Computed values

compound  symmetry  case  functional  remark  result
CuCN2  P63/mmc  -  PBEsol+DMFT  -  largest lasting moment of a d shell in the paramagnet 0.039 μB; largest instantaneous moment of a d shell 0.488 μB; mass enhancement of the quasiparticles 1.026
CaCoF5  C2/m, #12  -  PBEsol+DMFT  -  largest lasting moment of a d shell in the paramagnet 3.803 μB; largest instantaneous moment of a d shell 3.826 μB
B2 MnPd  -  -  PBEsol+DMFT  not the ground state  largest lasting moment of a d shell in the paramagnet 3.932 μB; largest instantaneous moment of a d shell 4.014 μB
Ta2RuGe2  P4/mbm  on the lattice of Hf2RuGe2  PBEsol+DMFT  -  largest lasting moment of a d shell in the paramagnet 0.053 μB; largest instantaneous moment of a d shell 1.489 μB; mass enhancement of the quasiparticles 1.032
NbV2As  Cmcm, #63  at the lattice parameters of NbV2P  PBEsol+DMFT  -  largest lasting moment of a d shell in the paramagnet 0.173 μB; largest instantaneous moment of a d shell 1.855 μB; mass enhancement of the quasiparticles 1.242
ordered Ti0.25Zr0.75SSe  P3m1, #156  -  PBEsol+DMFT  -  largest lasting moment of a d shell in the paramagnet 0.067 μB; largest instantaneous moment of a d shell 1.442 μB
CrSb2Se6  R3  -  PBEsol+DMFT  -  largest lasting moment of a d shell in the paramagnet 3.006 μB; largest instantaneous moment of a d shell 3.289 μB
Ti3Rh6Fe2Ir  C2/m, #12  -  PBEsol+DMFT  -  largest lasting moment of a d shell in the paramagnet 2.067 μB; largest instantaneous moment of a d shell 2.489 μB
TiPt2Al4  R-3m, #166  (11-20)-plane biaxial strain: -1.5%  PBEsol+DMFT  -  largest lasting moment of a d shell in the paramagnet 0.602 μB; largest instantaneous moment of a d shell 1.744 μB; mass enhancement of the quasiparticles 1.389
MoAl8  I4/mmm, #139  -  PBEsol+DMFT  -  largest lasting moment of a d shell in the paramagnet 0.131 μB; largest instantaneous moment of a d shell 1.724 μB; mass enhancement of the quasiparticles 1.039
TmNiGe  P63/mmc  -  PBEsol+DMFT  -  largest lasting moment of a d shell in the paramagnet 0.079 μB; largest instantaneous moment of a d shell 1.017 μB; mass enhancement of the quasiparticles 1.207
Co3N (tricobalt nitride)  P6322, #182  (10-10)-plane biaxial strain: +1.6%  PBEsol+DMFT  -  largest lasting moment of a d shell in the paramagnet 0.543 μB; largest instantaneous moment of a d shell 1.564 μB; mass enhancement of the quasiparticles 2.080
NbAu2Co  P4/mmm, #123  at the lattice parameters of NbIr2Co  PBEsol+DMFT  -  largest lasting moment of a d shell in the paramagnet 0.447 μB; largest instantaneous moment of a d shell 1.807 μB; mass enhancement of the quasiparticles 1.337
TiAgCo2  P4/mmm, #123  -  PBEsol+DMFT  -  largest lasting moment of a d shell in the paramagnet 0.418 μB; largest instantaneous moment of a d shell 1.632 μB; mass enhancement of the quasiparticles 1.806
PdAgCuO4  Imma, #74  -  PBEsol+DMFT  -  largest lasting moment of a d shell in the paramagnet 0.449 μB; largest instantaneous moment of a d shell 1.137 μB; mass enhancement of the quasiparticles 1.929
Sc3CoPt2  P4/mmm  -0.75% biaxial strain in the (001) plane  PBEsol+DMFT  -  largest lasting moment of a d shell in the paramagnet 0.451 μB; largest instantaneous moment of a d shell 1.481 μB; mass enhancement of the quasiparticles 1.414
ZnNi2Br6  P-31m, #162  -  PBEsol+DMFT  -  largest lasting moment of a d shell in the paramagnet 1.870 μB; largest instantaneous moment of a d shell 1.906 μB
ZrTiIr  Imma, #74  (001)-plane biaxial strain: -1%  PBEsol+DMFT  -  largest lasting moment of a d shell in the paramagnet 0.118 μB; largest instantaneous moment of a d shell 1.603 μB; mass enhancement of the quasiparticles 1.078
FeCo2Pt5  Imma, #74  -  PBEsol+DMFT  -  largest lasting moment of a d shell in the paramagnet 2.807 μB; largest instantaneous moment of a d shell 2.971 μB
NiAg4Al5  P3m1, #156  -  PBEsol+DMFT  -  largest lasting moment of a d shell in the paramagnet 0.037 μB; largest instantaneous moment of a d shell 0.928 μB; mass enhancement of the quasiparticles 1.038
PbMnCdF6  P312, #149  at the lattice parameters of PbMnZnF6  PBEsol+DMFT  -  largest lasting moment of a d shell in the paramagnet 4.899 μB; largest instantaneous moment of a d shell 4.909 μB
zeta-Fe2N-type CV2  -  -  PBEsol+DMFT  -  largest lasting moment of a d shell in the paramagnet 0.109 μB; largest instantaneous moment of a d shell 1.794 μB; mass enhancement of the quasiparticles 1.222
1T-molybdenum diselenide  -  at the lattice parameters of NbSe2  PBEsol+DMFT  -  largest lasting moment of a d shell in the paramagnet 0.212 μB; largest instantaneous moment of a d shell 1.854 μB; mass enhancement of the quasiparticles 1.163
Mg2Zr2Mn  I4/mmm  -1% uniaxial strain along [110]  PBEsol+DMFT  -  largest lasting moment of a d shell in the paramagnet 0.260 μB; largest instantaneous moment of a d shell 1.863 μB; mass enhancement of the quasiparticles 1.109